Calculated properties

Compound & Symmetry & System & Theory & Remark & Result \\
\hline
ε-HFeO2 (1 0 0) & - & 8.3 Å slab & r2SCAN+rVV10 & - & magnetic moment 1.25 μB per atom \\
GaAl6Sb7 & R3m & neutral vacant aluminum site (site 5 of 6), 42-atom supercell & GAM & doubtful & net spin moment of the cell 1 μB \\
NaVO2F2 & P21 & lead incorporated on the sodium sublattice, on 1 of 4 sublattice sites & r2SCAN+rVV10 & - & calculated widest gap near the Fermi level 1.785 eV; calculated gap between filled and empty levels 0.000 eV \\
TaRu3Co2Al4 (0 1 0) & Amm2 & 8.4 Å slab & DFT (PBEsol) & - & surface energy 2.52 J/m² \\
La2Pt4SnSi3 & P-4m2 & neutral vacant silicon site (5-fold site), 30-atom cell, chemical potentials of the pure elements & HSE06 hybrid DFT & doubtful: it includes the strain energy of another functional's geometry & formation energy 2.70 eV \\
Ba3Pd3Cu & - & (001) film, about 15 Å thick (on the ordered crystal's own axes), with Rh for the outermost Pd & DFT (PBEsol) & - & mean distance to the nearest neighbour 2.729 Å; height between the outermost atoms 13.27 Å; distance from a replaced site to the nearest atom of the rest of the film 2.557 Å \\
MgCdSeTe & I212121 & aluminum incorporated on the magnesium sublattice, 25% Al doping & SOGGA & - & calculated widest gap near the Fermi level 0.676 eV; calculated gap between filled and empty levels 0.000 eV \\
HfPtNiZn (1 0 0) & I-4m2 & 5.9 Å slab & r2SCAN meta-GGA & - & density of states within about 0.2 eV of the Fermi level 0.684 states/eV per atom \\
TlIn2WO3F3 & R3 & - & DFT (PBEsol) & - & formation energy -1.83 eV per atom \\
Au4In & I4/m & - & r2SCAN meta-GGA & - & density of states within about 0.2 eV of the Fermi level 0.283 states/eV per atom \\
HfZnGa6 & P4/mmm & neutral vacant hafnium site, 32-atom cell, chemical potentials of the pure elements & PET-OMat-S (machine-learned potential) & - & formation energy 1.41 eV \\
MoCoSi (1 1 0) & F-43m & 5.8 Å slab & DFT-LDA & - & magnetic moment 0.00 μB per atom \\